First-principles data

[r²SCAN] PdCu3Zn (C2/m): mean Bader effective charge QB of Pd = -0.49 e, mean Bader effective charge QB of Cu = 0.05 e, mean Bader effective charge QB of Zn = 0.33 e
[r²SCAN] Pd4AuIn3 (P4/mmm): volume per atom = 17 A^3/atom